Q: What does G0W0 with spin-orbit coupling give for strontium mercury fluoride (Sr$_2$HgF$_6$) (No. 189)?
A: The calculated energy gap is 6.31 eV.

Q: What does r2SCAN meta-GGA give for Ba$_2$B$_6$O$_{11}$ (No. 7)?
A: The crystallographic density D$_x$ is 4.08 g/cm³, the formation energy with respect to competing phases is 27 meV atom⁻¹ and the cohesion energy is 6.63 eV per atom.

Task: estimate the r2SCAN meta-GGA result for Sr8YNi (P-3m1).
Answer: magnetization M 0.01 μ_B/atom

Q: What does r2SCAN+rVV10 give for sodium molybdenum bromide (Na$_3$Mo$_2$Br$_9$) (No. 1)?
A: The crystallographic density D$_x$ is 4.14 g/cm³, the formation energy with respect to competing phases is 41 meV atom⁻¹ and the cohesion energy is 3.22 eV per atom.

Task: estimate the r2SCAN+U result for potassium vanadium fluoride (KV$_2$F$_6$) (No. 123).
Answer: crystallographic density D$_x$ 3.29 g/cm³ and formation energy with respect to competing phases 6 meV atom⁻¹

Q: What does r2SCAN+rVV10 give for HoScO$_2$Cl$_2$ (No. 59)?
A: The shear modulus is 30 GPa and the Young's modulus (Y) is 74 GPa.

Task: estimate the r2SCAN+rVV10 result for cesium aluminum chloride (CsAlCl$_4$) (No. 62).
Answer: heat of formation -2.14 eV per atom

Q: What does r2SCAN+rVV10 give for P2O5 (R-3m)?
A: The heat of formation is -2.11 eV per atom.
In experiments on P4O10 (phase not stated), the formation enthalpy is -2940 kJ/mol (298 K).

Task: estimate the r2SCAN+D4 result for NH$_4$HPCl$_3$ (No. 2).
Answer: heat of formation -0.62 eV per atom

Task: estimate the r2SCAN meta-GGA result for intermetallic NbGaAl$_2$ (No. 119).
Answer: K$_0$ 137 GPa

Q: What does DFT (PBE) give for KMnO4 (I41/a)?
A: The magnetization M is 0.00 μ_B/atom.

Q: What does r2SCAN meta-GGA give for BaZrB$_2$O$_6$ (No. 5)?
A: The shear modulus is 81 GPa and the Young's modulus (Y) is 207 GPa.